First-principles data

single Sn atom adsorbed on Zr(0001)
functional: r2SCAN+rVV10
remark: this method missed its lab check on metal adatoms; the slab's magnetism may be an artefact
Eb of the adatom relative to the free atom (negative = bound): -4.396 eV

the reaction NbF5* → NbF4* + F* on Si-terminated NbSi2(10-12) precovered with 7.8 Cl per nm², 1.53 nm² cell
functional: RPBE//rev-vdW-DF2
remark: the layer has a lower arrangement that the search missed; the surface itself rearranges; counts from the reactant's rearranged layer; any barrier to entering the layer is left out
transition-state energy relative to the gas-phase reactant: 1.26 eV

a-W30Si45C25, static configuration from a melt quench
functional: LDA + Kubo-Greenwood on PBEsol geometries
remark: the same calculation in r2SCAN missed its lab check on glasses; glasses richer in Si come out far too low; some light atoms bonded to each other; a learned potential made the glass
ρ0: 275 μΩ·cm

amorphous In-Ga-Zn-O (In:Ga:Zn = 3:1:1), In atom (bonded to 5 O; 3.56 Å from the defect) at interstitial H (charge -1; as H on metal; nearest metals In at 1.8 Å, In at 2.0 Å, Ga at 3.2 Å, Zn at 3.3 Å and Ga at 3.5 Å)
functional: r²SCAN
remark: such values missed their lab check, which had only other elements; a learned potential made the glass; usually not the lowest form at this charge
¹¹⁵In quadrupolar coupling constant C_Q: 233 MHz
EFG asymmetry parameter η: 0.24

transformation of HF plus GeF2(OH)(GeH3) into GeH4 plus GeF3(OH) under aqueous conditions, 1 mol dm⁻³ in pure water, undissociated forms, no explicit solvent
functional: PBE0-D3(BJ)/SMD//B3LYP-D4
remark: checked against only a few measurements; the continuum hydrates HF too weakly
ΔrG(25 °C): 18.7 kJ/mol

one platinum atom adsorbed on a 1T-phase ZrS2 monolayer
functional: transition-state theory on rev-vdW-DF2 with r2SCAN+rVV10's prefactor
remark: the same calculation in r2SCAN+rVV10 missed its lab check on barriers
hopping rate per path in the easiest direction at 25 °C: 68 s⁻¹
hopping rate per path in the easiest direction at 100 °C: 8900 s⁻¹
hopping rate per path in the easiest direction at 250 °C: 2.3e+06 s⁻¹
hopping rate per path in the easiest direction at 400 °C: 5e+07 s⁻¹

solid Pt(C8H11O2)2 (C8H11O2 has SMILES CC(=O)C1=C([O-])CCCC1), molecular crystal, space group Pbca, 4 formula units per primitive cell, hypothetical packing copied from the Pd analogue
functional: rev-vdW-DF2
mean bond length ⟨d(Pt–O)⟩: 1.987 Å
closest approach of hydrogen atoms in different molecules: 1.98 Å
shortest intermolecular O···H distance: 2.49 Å
shortest intermolecular C···H distance: 2.94 Å
shortest intermolecular Pt···C distance: 3.73 Å

Rh_Si in PtSi(011) (Si termination, depth 3.1 Å), c > a > b cell setting
functional: rev-vdW-DF2
Δz of Rh from the topmost clean-surface atoms (positive outward): -2.74 Å
distance of Rh from the ideal lattice position: 0.42 Å
Rh–Si NN distance: 2.38 Å
Rh–Pt NN distance: 2.68 Å
Bader effective charge of Rh: -0.36 e
maximum host-atom displacement Δr_max: 0.69 Å

unpassivated GaAs(110) surface, etch step (*AsH)(*Br)2GaBr → the surface without it + GaBr3(g) (GaBr3 leaving; once the site has reacted with 3 HBr), computational cell spanning 1.35 nm² in the surface plane
functional: rev-vdW-DF2//r2SCAN+rVV10
remark: not checked against measurements; no saddle was found
activation energy: 1.31 eV

wurtzite AlN (space group P63mc), Mg on Al's site next to Sc on Al's site, charge 0, spin 1/2, about Cs symmetry, nucleus: Al with 4 N at 1.87 to 1.91 Å, 1.91 Å from the atom with the most spin, mean of 2 alike
functional: DD-PBE0 on HSE06 geometries
aluminum-27 nuclear quadrupole coupling eQV_zz/h: 5.64 MHz
Voronoi spin population of the atom: -0.003 electrons

amorphous In-Zn-O with In:Zn = 1:2, Zn atom (bonded to 4 O; 3.51 Å from the defect) at an O vacancy (charge 0; the missing O was bonded to 2 In and 2 Zn; nearest metals Zn at 2.1 Å, Zn at 2.2 Å, In at 2.3 Å, In at 2.6 Å and Zn at 3.3 Å)
functional: r²SCAN
remark: not checked against measurements; a learned potential made the glass; with the core hole its sign may differ
initial-state Zn 1s core-level binding energy shift relative to the Zn average in the defect-free film: -0.11 eV
initial-state chemical shift of the Zn 1s XPS binding energy from the same atom's defect-free value: -0.01 eV

(101) face of α-cristobalite (SiO2) bearing 4.9 single silanols (≡Si–OH) per square nanometre, reaction O-AlMe2* + Me2NNH2 → O-AlMe(NHNMe2)* + CH4 (co-reactant's ligand exchange; following O-H* + AlMe3 → O-AlMe2* + CH4; the grafted Al is bonded to one O and one OH of the surface), calculated in a cell of 1.63 square nanometers
functional: r2SCAN+rVV10
remark: charges from the smooth valence density
net Bader charge of the reacting O at the TS: -1.49 e
net Bader charge of the reacting Al at the TS: 2.38 e
net Bader charge of the reacting C at the TS: -0.67 e
net Bader charge of the reacting N at the TS: -1.12 e

(0001) surface of fluorinated α-Al2O3, 15.3 bridging fluorine atoms per nm², with a further 4.4 HF per nm² adsorbed, simulation cell with a 1.37 nm² cross-section parallel to the surface
functional: r2SCAN+rVV10
remark: a rebuilt layer, which a real surface needn't reach
mean Bader charge per added hydrogen atom bonded to 1 O: 0.65 e
d(H-O), mean for added H bonded to 1 O: 0.979 Å

beta-Ga2O3 (space group C2/m), Be on Ga's site next to Si on Ga's site, charge 0, on the Ga site with 4 O at 1.84 to 1.87 Å, atom: Be with 4 O at 1.65 to 1.78 Å, part of the defect
functional: r2SCAN ΔSCF
remark: such values missed their lab check, which had only other elements
Be 1s core-level binding energy shift relative to substitutional Be on the Ga site in charge state -1: 0.68 eV

TiC (space group Fm-3m), N interstitial defect (N_i), alternative low-energy site, N kicks out a host C atom and occupies its site, coordinated by 6 Ti and 1 C, 0.17 Å from the nearest ideal C position, with host C displaced off-lattice
functional: r²SCAN
closest N-Ti contact: 2.08 Å
closest N-C contact: 2.47 Å

the reaction cyclo[C(CH2O)CHCHCHCH]* → cyclo[C(CH2)CHCHCHCH]* + O* on Ir(100)
functional: rev-vdW-DF2
remark: this method missed its lab check; the barrier may be too low, as DFT didn't follow the whole path
activation energy (Ea) relative to the adsorbed reactant state: 0.87 eV

near-interface H interstitial in Si2N2O/Si(001), distance to interface 2 = 0.4 Å, in a-Si2N2O, CN(N) = 1 at q = +1, CN(N) = 1 at q = -1
functional: HISS
remark: one site in one model; a metastable level in HSE06; the H stays a proton, with its electrons on the stack's own atoms; the same calculation in HSE06 missed its lab check
E(0/-1) − EV, with EV of Si: 1.26 eV

fluorinated monoclinic HfO2(-111), with 18.3 F per nm², one impact of a neutral 50 eV Ar atom, incident along the normal, aimed at a point 0.1 Å from the highest Hf atom, on a line that passes 0.54 Å from F 1.8 Å above the top and 0.10 Å from Hf at the top, slab at 0 K, at the moment of the greatest force on the projectile
functional: r²SCAN
remark: not checked against measurements; one trajectory, not a mean
potential energy relative to the slab at rest and the projectile at infinity: 16.76 eV

shorted thin-film capacitor of wurtzite-structured Al0.67Sc0.33N(0001) with Ti-terminated TiN(111) as top and bottom electrodes, 8 cation planes thick, ordered alloy with zigzag chains of the rarer cation, rock-salt TiN strained to fit the film, single domain, with Ga in place of all the outermost cations at its top interface, at the bottom electrode
functional: LDA on r2SCAN+rVV10 geometries
remark: the same calculation in r2SCAN+rVV10 missed its lab check; the electrode is strained by up to 5.6%; an interface reacted; carriers spilled into the film in r2SCAN+rVV10, so barriers and fields reflect a pinned band edge, not the interface; includes any change in the interface's bonding
ΔΦB for electrons (P away from electrode − P toward electrode): -1.25 eV

near-interface H interstitial in GeO2/Ge(111), distance to interface 1 = 5.8 Å, in a-GeO2, CN(O) = 1 at q = +1, CN(O) = 1 at q = -1
functional: TASK
remark: one site in one model; a metastable level in HSE06; includes a wider rearrangement of the stack; the H stays a proton, with its electrons on the stack's own atoms; the same calculation in HSE06 missed its lab check
E(0/-1) − EV, with EV of Ge: 0.26 eV

intermediate of the gas-phase ligand exchange Ni(EtCp)2 + Al(CH3)3 → Ni(EtCp)(CH3) + Al(EtCp)(CH3)2, triplet state, old and new bonds both present
functional: r2SCAN-D4//ωB97X-D3(BJ)
remark: not checked against measurements
enthalpy minus the summed enthalpies of the isolated reactants, all at 298 K: 4.1 kJ/mol

gas-phase dissociation NbCl4(NEtMe) → NbCl4 + NEtMe
functional: ωB97M-V//ωB97X-D3(BJ)
remark: not checked against measurements
0 K bond dissociation energy: 2.37 eV

gas-phase formation of Pt(CH3O)2F4 and HF from Pt(CH3O)F5 and CH3OH by protonolysis
functional: transition-state theory with Eckart tunneling on r2SCAN-D4//ωB97X-D3(BJ)
remark: the same calculation in ωB97M-V missed its lab check on rates; a species has a lower, rearranged form; one step's saddle wasn't found in DFT; overstated, as the saddle lies below the reactants; strong spin-orbit coupling is left out
log10 of the high-pressure-limit rate constant (cm³ molecule⁻¹ s⁻¹) at 100 °C: -18.7
log10 of the high-pressure-limit rate constant (cm³ molecule⁻¹ s⁻¹) at 200 °C: -17.6
log10 of the high-pressure-limit rate constant (cm³ molecule⁻¹ s⁻¹) at 300 °C: -16.9
log10 of the high-pressure-limit rate constant (cm³ molecule⁻¹ s⁻¹) at 400 °C: -16.4

amorphous Ga-Zn-O with Ga:Zn = 1:2, Ga atom (bonded to 4 O; 3.80 Å from the defect) (the lower in coupling of 2 such) at an O vacancy with one H 3.9 Å away (charge -1; as H on metal; the missing O was bonded to 4 Zn; the metals nearest to the vacant site are Zn at 1.6 Å, Zn at 1.8 Å, Zn at 1.9 Å, Zn at 2.1 Å and Zn at 2.9 Å)
functional: LAK on r2SCAN geometries
remark: such values missed their lab check; a learned potential made the glass; it may ionize in a larger cell; metals trap two of the electrons, and in HSE06 such forms are almost never as stable as charge +1
⁷¹Ga quadrupole coupling C_Q (eQV_zz/h): -11.2 MHz

inward diffusion of B at the Si-terminated NiSi2(111) surface, 2.0 B atoms/nm², from its most stable site on the surface to that up to 2.58 Å deep
functional: rev-vdW-DF2 + harmonic transition-state theory
remark: not checked against measurements; a lower route may have been missed; rough, as the saddle is mainly a motion of other atoms; the saddle leads to a state with a displaced host atom
log10 of the rate coefficient in 1/s at 200 °C: 4.6
log10 of the rate coefficient in 1/s at 300 °C: 6.0
log10 of the rate coefficient in 1/s at 400 °C: 7.1

O vacancy holding one H in amorphous In-Al oxide (In:Al = 2:1), 6 sites able to capture electrons sampled, EF − E_CBM = 0
functional: r²SCAN
remark: a learned potential made the glass; not checked against measurements
percentage of sites with q = +1 as the lowest-energy charge state: 100 %

single layer PbGeS2 of SnS type (upper: Ge and S, lower: Pb and S), coherent switching, fixed cell
functional: r²SCAN
remark: not checked against measurements
switching energy barrier: 263.37 meV per 4-atom cell

amorphous HfO2 between TaN(001) electrodes with 4.8 more O per nm², N atom (bonded to 4 Ta at 2.02 to 2.15 Å; 2.7 Å from the defect's centre; 0.4 Å into the electrode from the electrode's outer plane) at interstitial N (1.6 Å into the amorphous HfO2 from the electrode's outer plane) in a stack
functional: r2SCAN ΔSCF
remark: atoms' shifts narrowly missed their lab check; one small model of the interface; the stack has a lower, rebuilt form; includes a wider rearrangement of the stack
N 1s XPS peak position in binding energy (EF = 0, calibrated to one measured peak): 396.44 eV
N 1s core-electron binding energy (CEBE) minus its mean inside the electrode without the defect: -1.59 eV

Ru (space group P63/mmc), ordered alloy with Os on 1 of 16 Ru sites, neutral Ru15Os cell of symmetry P-6m2, in tension along [0001], other stresses relaxed
functional: r²SCAN
strain perpendicular to both the pulling direction and [2-1-10] at 10.4% axial extension: -1.7 %
strain perpendicular to both the pulling direction and [2-1-10] at 10.9% axial extension: -1.8 %
strain perpendicular to both the pulling direction and [2-1-10] at 12.5% axial extension: -2.1 %
strain perpendicular to both the pulling direction and [2-1-10] at 15% axial extension: -2.6 %

Al3Hf (space group I4/mmm), freestanding 0.66-nm-thick (001)-oriented thin film, D0₂₂ structure, 3 atomic layers, Al-terminated on both faces, 300 K, current along [110]
functional: r²SCAN
remark: not checked against measurements
ballistic electrical conductance per unit width with a rigid -0.2 eV shift of the Fermi level: 3.59 G₀/nm
ballistic electrical conductance per unit width with a rigid -0.1 eV shift of the Fermi level: 3.89 G₀/nm
ballistic electrical conductance per unit width with a rigid +0.1 eV shift of the Fermi level: 6.25 G₀/nm
ballistic electrical conductance per unit width with a rigid +0.2 eV shift of the Fermi level: 6.26 G₀/nm

oxidative attack of H2O2 on the Ga–P bond of the Ga(OH)2(H2O)–PH2 cluster model of GaP in water, stepwise oxidation mechanism, +1 explicit H2O, 1 M etchant
functional: r2SCAN-D4/SMD//B3LYP-D4
remark: this method missed its lab check; includes the metal's uptake of water; the metal may hold too few waters
relative free energy of the product complex (PC) at 25 °C, with the sum of the isolated reactants set to zero: -351.8 kJ/mol

CH3C(CH)NCCHN(ads) on CoSi2(110) with Co/Si termination
functional: rev-vdW-DF2
sum of net atomic Bader charges over the adsorbate: -2.57 e
ΔWF on adsorption, 1.21 nm² per adsorbate: -0.28 eV
highest-frequency harmonic mode of the adsorbate: 3048 cm-1